## Sb6Se4S2Te3 (space group P-1)
r2SCAN results
remark: doubtful: it includes the strain energy of another functional's geometry
formation enthalpy: -0.17 eV per atom

## In2Al4PSb5 (space group P1), neutral In vacancy (next to 1 P and 3 Sb), 24-atom cell, from the pure elements
r2SCAN results
remark: doubtful
formation enthalpy: 2.90 eV

## SrMnZrN3(001) surface (space group No. 11), 14.6 Å film
r2SCAN results
remark: doubtful
E_surf: 1.43 J/m^2

## CoPTe (space group P21/c), (010) surface, 5.8 Å film
PBEsol results
remark: doubtful: the gap is so narrow that the bands may be crossed or inverted
calculated band gap Eg: 0.03 eV

## ordered Hf0.5Zr1.5N (space group No. 164), V_{N}^0 center (next to 2 Hf and 4 Zr), 36-atom cell, from the pure elements
PET-OMAD-S (machine-learned potential) results
formation enthalpy: 4.40 eV

## ordered Ga0.625Al0.375Sb (space group No. 38), Ga_{Sb}^0 center (site 3 of 5), 32-atom cell
HSE06 results
calculated largest Eg near the Fermi energy: 0.805 eV
calculated gap between the highest occupied and lowest unoccupied levels: 0.000 eV

## KMg2Cd2As3 (space group R-3m), (11-20) surface, 8.8 Å film
PBEsol results
E_surf: 0.51 J/m^2

## BaSb2B2O7 (space group No. 155)
PBEsol results
electron effective mass: 0.63 mₑ

## ordered InAs0.2Sb0.8 (space group No. 8)
HSE12s+SOC results
calculated gap between the highest occupied and lowest unoccupied levels: 0.048 eV

## Nb2WMo6 (space group No. 12)
PBEsol results
mean density of states in a window of roughly ±0.2 eV centred on EF: 0.524 states/eV per atom

## ScHf2Pt9 (space group No. 123), W_{Hf} center, 1 in 8
r2SCAN results
remark: doubtful
substitution energy E_sub: 3.95 eV

## PdAg8 (space group I4/mmm)
TASK results
mean density of states in a window of roughly ±0.4 eV centred on EF: 0.196 states/eV per atom

## NbRhCoGa (space group F-43m), Sn substituting for Ga, 1 in 8
PBEsol+DMFT results
maximum dynamically screened moment of a d shell in the paramagnetic state: 1.313 Bohr magnetons
highest instantaneous on-site magnetic moment of the d electrons: 1.716 Bohr magnetons

## Hf3TaMn4 (space group P4/mmm)
PET-OMat-S (machine-learned potential) results
mean atomic volume: 15.4 Å³ per atom

## SmNi2Si2 (space group No. 139)
PBEsol results
mean density of states in a window of roughly ±0.4 eV centred on EF: 2.084 states/eV per atom
spin polarization near the Fermi level: 64.24 %
maximum spin magnetic moment on a single atom: 5.426 Bohr magnetons

## WMo4S10 (space group Cm), sheet, 1 layer
HSE06+D3(BJ) results
ionization potential: 6.33 eV